Calculated properties

Calculations on an adlayer of atomic P on Al/Ni-terminated NiAl(110) (0.94 nm² cell) with r2SCAN+rVV10//rev-vdW-DF2 (remark: not checked against measurements) yield an adsorbate formation energy averaged over the layer, 1.1 nm⁻², with chemical potentials set by PH3(g) and H2(g) of -1.17 eV, an adsorbate formation energy averaged over the layer, 4.3 nm⁻², with chemical potentials set by PH3(g) and H2(g) of -1.13 eV, an adsorbate formation energy averaged over the layer, 6.4 nm⁻², with chemical potentials set by PH3(g) and H2(g) of -0.96 eV, an adsorbate formation energy averaged over the layer, 8.5 nm⁻², with chemical potentials set by PH3(g) and H2(g) of -0.86 eV, an adsorbate formation energy averaged over the layer, 10.7 nm⁻², with chemical potentials set by PH3(g) and H2(g) of -0.74 eV and an adsorbate formation energy averaged over the layer, 12.8 nm⁻², with chemical potentials set by PH3(g) and H2(g) of -0.63 eV.
Calculations on Ce-doped tetragonal ZrO2 (P42/nmc) with 12.5% of the cation sites substituted (epitaxially strained to the (001) plane of the polar phase at +2% biaxial strain, in its own lowest-energy orientation, single Zr28Ce4O64 SQS) with DFT (PBEsol) (remark: the same calculation in r2SCAN+rVV10 missed its lab check; the tetragonal cell is distorted, and is tetragonal only on average) yield a mean static dielectric constant at fixed strain of 21.3, a clamped static out-of-plane κ for a fourfold axis lying in the film plane of 22.8, a smallest principal component of the clamped static dielectric tensor of 17.4, a second-largest principal static permittivity at constant strain of 22.9 and an ε_max^S (static, largest principal value) of 23.6.
Calculations on Pt substituting for Hf in HfZrO4 [Pc] (spin magnetic moments of 1 and 0 μB in charge states -1 and -2, respectively, metastable in charge state -1) with HISS yield a mass-weighted displacement ΔQ between charge states -1 and -2 of 2.88 amu^½ Å and a largest shift in atomic position between the relaxed -1 and -2 charge states of 0.44 Å.
Calculations on randomly placed Os vacancies in OsAl [Pm-3m] (6.1 per 100 lattice sites, or 12% of the Os sites) with DFT (PBEsol) yield an RMS atomic displacement from lattice sites of 0.07 Å and a largest principal strain against the perfect crystal at equal volume (in any cell, uncertain by up to 2 points) of 0.2 %.
With optB88-vdW//rev-vdW-DF2, we obtain for the splitting of adsorbed CH3CH2CH3 into adsorbed CH3CH2CH2 and one hydrogen adatom on the silicon-terminated (210) face of TiSi (axis lengths b < c < a) (remark: the same calculation in rev-vdW-DF2 missed its lab check) an intrinsic activation energy of the surface step, from the adsorbed reactant of 1.14 eV and a transition-state energy relative to the gas-phase reactant of 0.65 eV.
With DD-PBE0 on r2SCAN geometries, we obtain for an additional cadmium atom in the amorphous Al2O3 matrix (charge q = +2, average of all cells) (remark: not checked against measurements; a learned potential made the glass; a lower path may be missing) a barrier for 10 Å migration out of its deepest site of 3.36 eV.
Calculations on a lattice O atom given an initial recoil energy in HfO2 (monoclinic baddeleyite structure, axes a < b < c, β = 99°, bonded to 4 Hf, 192-atom cell at 0 K, kicked along [0.17 -1 0.28], 30° from pointing at a bonded neighbour, on a line that passes 1.1 Å from the Hf atom 1.9 Å ahead, one trajectory after a recoil of 35.7 eV) with PBEsol on r2SCAN geometries (remark: not checked against measurements) yield a max. PE over trajectory frames (perfect lattice taken as zero) of 22.91 eV.
With r2SCAN+rVV10, we obtain for an antiparallel WSe2/MoSe2 van der Waals bilayer with stacking sequence AbA/CbC (bottom layer first) (first letter is the lowest site, anion sites in capitals, strained into a common cell, applied E_⊥ = D/ε_0, positive toward the top layer, atoms fixed) (remark: not checked against measurements) an energy relative to AbA BaB stacking at -2 V/nm of 21.45 meV per unit cell, an energy relative to AbA BaB stacking at -1 V/nm of 21.45 meV per unit cell, an energy relative to AbA BaB stacking at -0.4 V/nm of 21.45 meV per unit cell, an energy relative to AbA BaB stacking at 0 V/nm of 21.45 meV per unit cell, an energy relative to AbA BaB stacking at 0.4 V/nm of 21.44 meV per unit cell and an energy relative to AbA BaB stacking at 1 V/nm of 21.44 meV per unit cell.
With DFT (r2SCAN), we obtain for c-Ge (Fd-3m) at a substitutional B doping level of 6.8×10²⁰ cm⁻³ (atomic fraction 1.56%) (periodic array of neutral dopants, at the undoped r2SCAN lattice, conduction band edge taken at L) (remark: not checked against measurements) a spin-orbit-induced change in the band-filling energy E_v − E_F of the undoped host at equivalent rigid-band hole doping of 0.091 eV.
With B2GP-PLYP-D3(BJ)//ωB97X-D3(BJ), we obtain for dissociative electron attachment to gas-phase IrOCl3 yielding O⁻ and IrCl3 (remark: not checked against measurements) a thermodynamic threshold (T = 0 K) of 2.87 eV.
With r2SCAN+rVV10, we obtain for OH on F-functionalized α-cristobalite SiO2(101) (4.9 F per nm²) (adsorbed without dissociation, 0.61/nm²) a minimum non-bonding O···O separation, adsorbate to surface of 2.50 Å and a largest change in O-H bond length on adsorption of 0.000 Å.
With r2SCAN+rVV10, we obtain for H2Se on the bare molybdenum (110) surface (coverage 0.89 per nm², reacted: split into Se (on Mo) and 2 × H (on Mo), 2 Se-H bonds opened) (remark: this method missed its lab check; other products may be lower) a reaction energy for chemisorption from the gas, with reaction at the surface (negative = exothermic) of -5.26 eV.
Calculations on gaseous CF3CF2CH2O with ωB97M-V//ωB97X-D3(BJ) (remark: not checked against measurements) yield an adiabatic IP (cation undergoes rearrangement) of 7.76 eV.
Calculations on perovskite CaTiO3 with 2 Y for Ca and 1 Ca vacancy in 8 formula units (lowest arrangement found, stress-free, space group Pm, pseudocubic axes a ≤ b ≤ c, single domain at 0 K and fixed strain) with DFT (PBEsol) (remark: the same calculation in r2SCAN+rVV10 missed its lab check; the perovskite cell's tilts and polarity may come from its cation order; the cell is polar, so this may be a frozen ferroelectric's response; r2SCAN+rVV10 overestimates undoped CaTiO3's permittivity) yield an average static dielectric constant of 115, a static κ along the a axis of 188, a static dielectric tensor component ε_bb of 97.3 and a static permittivity parallel to the c axis of 60.6.
Calculations on one In atom on free-standing graphene with a 21.8° tilt boundary of pentagons and heptagons with RPBE on r2SCAN+rVV10 geometries (remark: the same calculation in r2SCAN+rVV10 missed its lab check) yield a binding strength at the deepest site, measured from the isolated atom (positive if bound) of 0.94 eV, an energy of the transition state for crossing the sheet, with the free atom as zero of 7.69 eV, an energy relative to an adatom on the pristine sheet at its deepest site of -0.57 eV and a transition-state energy for passing through the sheet, relative to an adatom on the pristine sheet of 8.05 eV.
Calculations on the reaction Rh(hfac)* + H* → Rh* + Hhfac* on Rh(111) (Hhfac: hexafluoroacetylacetone (enol), hfac: hexafluoroacetylacetonate) with harmonic transition-state theory on optB88-vdW//rev-vdW-DF2 (remark: the same calculation in rev-vdW-DF2 missed its lab check on barriers; the saddle is only one stage's, and another may be higher; DFT didn't follow the whole path) yield a base-10 logarithm of the per-site forward rate constant in s⁻¹ at 200 °C and unit coverages of 3.1, a base-10 logarithm of the per-site forward rate constant in s⁻¹ at 300 °C and unit coverages of 4.8, a base-10 logarithm of the per-site forward rate constant in s⁻¹ at 400 °C and unit coverages of 5.9 and a log10 of the reverse rate constant in s⁻¹ at 300 °C, per site at unit coverages of 8.3.